DFT results

Formula & Case & Theory & Remark & Result \\
\hline
amorphous SiO$_{2}$ with 4.1×10¹⁴ OH/cm² & reaction Ru(tmm)(CO)3 → Ru(tmm)(CO)2* + CO (Ru(tmm)(CO)3 = tricarbonyl(trimethylenemethane)ruthenium) at a full inhibitor layer of CF3COOH (bound by CF3COOH + OH* → C2O2F3* + H2O; 3.4 per nm²), 10 Pa gas pressure, 1.45 nm² cell & transition-state theory on ωB97M-V//r²SCAN+rVV10 & not checked against measurements; an unconfirmed saddle; one patch of a glass that a learned potential made; the slab has a lower form; with estimated vibrations & lg(k/s⁻¹) for the reaction starting from the adsorbed state, 250 °C -6.8 \\
neutral Si atom interacting with a neutral Rh atom in vacuum & lowest electronic state obtained, classical binary collision, repulsive part of the potential only, silicon on rhodium at rest, incident energy in the lab frame & scalar-relativistic r²SCAN & not checked against measurements & cross-section for nuclear stopping at an energy of 127 eV 153 eV Å²; cross-section for nuclear stopping at an energy of 382 eV 289 eV Å²; cross-section for nuclear stopping at an energy of 1273 eV 486 eV Å²; cross-section for nuclear stopping at an energy of 3819 eV 701 eV Å² \\